An H atom (neighbours Ga at 1.60 Å (which has 4 O); nearest O at 2.42 and 2.57 Å; H at 1.53 Å) at two interstitial H from a split H2 (charge 0; as one H on metal and a hydroxyl; the metals nearest to either H are Ga at 1.6 Å, Ga at 2.4 Å, Ga at 2.5 Å, Zn at 2.8 Å and Ga at 3.0 Å) in non-crystalline Ga-Zn oxide of metal composition Ga:Zn = 5:1 was studied in LAK on r²SCAN geometries (remark: such values missed their lab check, which had only other elements; a learned potential made the glass), where its quadrupole coupling C_Q of ²H equals 0.068 MHz and its field-gradient asymmetry η equals 0.13. Within LDA, MoSSe bilayer sliding from AbA BcB to AbA CaC stacking, lower layer Se-Mo-S and upper layer S-Mo-Se from the bottom (ε$_{xx}$ = ε$_{yy}$ = -2%, atomic planes listed from the bottom, A/B/C for anions and a/b/c for cations) (remark: not checked against measurements) is found to have an energy of a shear domain wall (Frenkel-Kontorova model) of 1.161 eV/nm, an energy of a tensile domain wall (Frenkel-Kontorova model) of 1.844 eV/nm and a width of a tensile domain wall (Frenkel-Kontorova model) of 5.83 nm.